Calculated properties

Compound	Space group	Case	Method	Remark	Result
MgTe	No. 216	-	LDA	-	orientationally averaged effective hole mass (harmonic average) 0.394 mₑ
NiN6H12O4	No. 12	-	rev-vdW-DF2	doubtful	orientationally averaged effective hole mass (harmonic average) 2.811 mₑ
Li2TiO3	C2/c	on the lattice of Li2ZrO3	LDA	-	orientationally averaged effective hole mass (harmonic average) 1.218 mₑ
Cs2Cd2Cl3I3	No. 115	-	PBE	-	orientationally averaged effective hole mass (harmonic average) 0.617 mₑ
CdZn3Se2Te2	No. 6	-1.2% biaxial strain parallel to (001)	PBEsol	doubtful	orientationally averaged effective hole mass (harmonic average) 0.465 mₑ
Pb2HfTiO6	No. 44	-	LAK	-	orientationally averaged effective hole mass (harmonic average) 0.574 mₑ
GaBN2	P3m1	-	GLLB-SC	-	orientationally averaged effective hole mass (harmonic average) 0.697 mₑ
In2Ga4ScAlSe12	No. 1	+0.75% biaxial strain parallel to (010)	PBEsol	-	orientationally averaged effective hole mass (harmonic average) 0.772 mₑ; energy relative to the unstrained structure 0.439 meV atom⁻¹; average in-plane normal stress (+ tensile, − compressive) 0.403 GPa
Ta3NbN4	No. 5	+3.38% shear deformation between [010] and [100]	mBJ	-	orientationally averaged effective hole mass (harmonic average) 0.222 mₑ
Si3Ge3N8	No. 6	-	PBE	-	orientationally averaged effective hole mass (harmonic average) 1.348 mₑ
HfSi3O8	No. 21	-	PBEsol	doubtful	orientationally averaged effective hole mass (harmonic average) 2.414 mₑ
HfSiO4	No. 65	3 GPa	PBE	-	orientationally averaged effective hole mass (harmonic average) 1.664 mₑ
YGaAl2N4	No. 12	-	PBEsol	-	orientationally averaged effective hole mass (harmonic average) 0.445 mₑ
Sc2SSeTe	-	2D sheet	LAK	-	orientationally averaged effective hole mass (harmonic average) 0.219 mₑ
CuCrS2	No. 160	+2% biaxial strain in (0001), no Poisson relaxation	PBEsol	doubtful: the gap is so narrow that the bands may be inverted	orientationally averaged effective hole mass (harmonic average) 2.774 mₑ
Sr2HfSnN4	No. 12	-	PBEsol	doubtful	orientationally averaged effective hole mass (harmonic average) 0.437 mₑ
In4GeO8	No. 12	-	revPBE+D3	doubtful	orientationally averaged effective hole mass (harmonic average) 4.767 mₑ
ZrSiC2	No. 186	-	PBEsol	-	orientationally averaged effective hole mass (harmonic average) 0.650 mₑ
MgZn2S2Se	Imm2	-	GLLB-SC	-	orientationally averaged effective hole mass (harmonic average) 0.484 mₑ
Pb2ZrSnO6	No. 25	+3.6% biaxial strain parallel to (010)	PBEsol	-	orientationally averaged effective hole mass (harmonic average) 0.633 mₑ; average in-plane normal stress (+ tensile, − compressive) 7.189 GPa
Hg2HfSe4	No. 82	-	LDA	-	orientationally averaged effective hole mass (harmonic average) 0.869 mₑ
BaAl2ZrO6	No. 44	-	r²SCAN	-	orientationally averaged effective hole mass (harmonic average) 1.305 mₑ
MgZrO3	Cm	-1.2% biaxial strain in the (001) plane	GLLB-SC	-	orientationally averaged effective hole mass (harmonic average) 1.683 mₑ
TiSnSi2O8	No. 115	-	SCAN	doubtful	orientationally averaged effective hole mass (harmonic average) 2.056 mₑ